Computed values

r²SCAN+SOC run on NbW2Mo(110) (F-43m), 6.7 Å film finished: surface energy = 3.3 J/m²
SCAN+rVV10 run on Hf2Ge (I4/mcm) finished: density of states within about 0.4 eV of the Fermi level = 0.407 states/eV per atom